Simulation summary

At the r2SCAN+U level, cubic BiMn$_6$O$_8$(PO$_4$) (F-43m, #216) shows a calculated band gap with SOC of 0.00 eV. At the DFT-r2SCAN level, rhombohedral Mg$_2$ScTaO$_6$ (R3, #146) shows a B$_0$ of 173 GPa. At the DFT-r2SCAN level, tetragonal Ti$_2$MoFe (P4/mmm, #123) shows a plasma frequency ω$_p$ of 4.78 eV, a root-mean-square Fermi velocity of 3.50 ×10⁵ m/s, a ρ$_{0λ}$ product of 8.25 ×10⁻¹⁶ Ω m², a smallest intraband plasma frequency of 2.60 eV, a maximum plasma frequency of 5.55 eV and a product of resistivity and electron mean free path along the most favourable axis of 6.08 ×10⁻¹⁶ Ω m². According to DFT-r2SCAN, orthorhombic Ca$_2$AuP (Amm2, #38) has a 3d-projected local density of states at the Fermi level per eV per calcium atom of 0.11, a 5d-projected local density of states at the Fermi level per eV per gold atom of 0.009 and a 3p-projected local density of states at the Fermi level per eV per phosphorus atom of 0.11.